Computed values

| formula | space group | case | functional | remark | formation energy [eV/atom] |
|---|---|---|---|---|---|
| PbZnSSe | Pmm2 | - | DFT (PBE) | - | -0.44 |
| Ge2InSbS5 | R3m | - | rev-vdW-DF2 | - | -0.41 |
| Hf3Al3C5 | P6_3/mmc | - | BLYP | doubtful: it includes the strain energy of another functional's geometry | -0.78 |
| CsRbPb2F6 | P4/mmm | - | PET-MAD-S 1.6 (machine-learned potential) | - | -2.70 |
| Sr3CoIrO6 | R-3c | - | DFT (PBEsol) | - | -2.00 |
| Y2GeSiO7 | C2/m | C2/m order with 0% unlike pairs | DFT (PBE) | doubtful: it includes the strain energy of another functional's geometry | -2.85 |
| ZrSi3C2Ge2 | Cm | - | DFT (PBEsol) | - | -0.04 |
| La2CH2 | I-4m2 | - | vdW-DF-cx | - | -0.09 |